a-HfO2 with a surface OH coverage of 6.7 per nm², tetrakis(dimethylamido)hafnium adsorbed on a full inhibitor layer of (dimethylamino)dimethyl(3,3,3-trifluoropropyl)silane (bound by SiMe2(C2H4CF3)(NMe2) + H* → SiC5H10F3* + C2H7N; 1.7 per nm²), 1.19 nm² cell by r2SCAN+rVV10 (remark: not checked against measurements; one patch of a glass that a learned potential made) → ΔE_ads for the molecularly adsorbed state (negative = stable) -0.80 eV
clean (100)-oriented TiN surface, H2 adsorbed on a full inhibitor layer of ethanethiol (bound by EtSH → C2H5S* + ½ H2; 5.0 per nm²), 1.78 nm² cell by rev-vdW-DF2//r2SCAN+rVV10 (remark: r2SCAN+rVV10 missed its lab check on layers' densities and losses) → ΔE_ads for the molecularly adsorbed state (negative = stable) -0.02 eV
clean (110) surface of tungsten, H2 adsorbed on a full inhibitor layer of methanethiol (bound by MeSH → CH3S* + ½ H2; 8.1 per nm²), 1.48 nm² cell by RPBE//r2SCAN+rVV10 (remark: r2SCAN+rVV10 missed its lab check on layers' densities and losses) → ΔE_ads for the molecularly adsorbed state (negative = stable) 0.07 eV